| crystal | system | theory | remark | stable defect charge state q from VBM to CBM of Si [e] |
|---|---|---|---|---|
| a Si vacancy near the interface of Si3N4 on Si(111) | 1.7 Å into the Si from interface 1, at a site bonded to 4 Si | HISS | one site in one model; shallow levels aren't counted; the defect moves or rebonds away from this site | 0.00 |
| interstitial Na near the interface of HfO2/SiO2 on Si(001) (model 2) | 2.8 Å into the amorphous SiO2 from interface 3, the second interface of SiO2 with HfO2, bonded to 2 O at charge +1 | TASK | one site in one model; shallow levels aren't counted | 1 |